Simulation summary

Zr3SiO in Cmcm, no. 63
functional: r2SCAN
mass density: 6.40 g cm⁻³
energy above the convex hull of competing phases: 18 meV/atom
cohesive energy (E_coh): 6.56 eV per atom
DOS at the Fermi level: 0.32 per eV per atom

triclinic CaGe2O5
functional: r2SCAN+rVV10
mass density: 4.90 g cm⁻³
energy above the convex hull of competing phases: 7 meV/atom
cohesive energy (E_coh): 5.42 eV per atom
measured: CaGe2O5 (phase not stated): density 4.86 g/cm³

Mg2TiO5B in Pbam, no. 55
functional: r2SCAN
mass density: 3.56 g cm⁻³
energy above the convex hull of competing phases: 26 meV/atom
cohesive energy (E_coh): 6.14 eV per atom

AlGa3P4 in I-42m, no. 121
functional: r2SCAN
mass density: 3.68 g cm⁻³
energy above the convex hull of competing phases: 3 meV/atom
cohesive energy (E_coh): 3.79 eV per atom

NiBaS2 in P4/nmm, no. 129
functional: r2SCAN+rVV10
mass density: 4.93 g cm⁻³
energy above the convex hull of competing phases: 18 meV/atom
cohesive energy (E_coh): 4.78 eV per atom
DOS at the Fermi level: 0.26 per eV per atom
measured: density 4.93 g/cm³ (tetragonal, single crystal, from cell volume, X-ray)

La2PdSe3 in Pnma
functional: r2SCAN+rVV10
mass density: 6.94 g cm⁻³
energy above the convex hull of competing phases: 46 meV/atom
cohesive energy (E_coh): 5.42 eV per atom

magnesium metaborate in C2/c, no. 15
functional: LDA
mass density: 3.44 g cm⁻³
energy above the convex hull of competing phases: 14 meV/atom

Al2La3O7 in I4/mmm, no. 139
functional: r2SCAN
mass density: 6.73 g cm⁻³
energy above the convex hull of competing phases: 63 meV/atom
cohesive energy (E_coh): 6.72 eV per atom
DOS at the Fermi level: 0.19 per eV per atom

Tc3Ti5 in P4/mmm, no. 123
functional: r2SCAN
mass density: 7.09 g cm⁻³
energy above the convex hull of competing phases: 3 meV/atom
cohesive energy (E_coh): 5.71 eV per atom
DOS at the Fermi level: 0.68 per eV per atom

SnHg2GeP4 in I-4, no. 82
functional: r2SCAN
mass density: 6.23 g cm⁻³
energy above the convex hull of competing phases: 23 meV/atom
cohesive energy (E_coh): 2.71 eV per atom

Cd4TeS3 in I-42m, no. 121
functional: r2SCAN+rVV10
mass density: 5.14 g cm⁻³
energy above the convex hull of competing phases: 23 meV/atom
cohesive energy (E_coh): 2.83 eV per atom

huntite-type praseodymium aluminum borate
functional: r2SCAN
mass density: 4.10 g cm⁻³
energy above the convex hull of competing phases: -7 meV/atom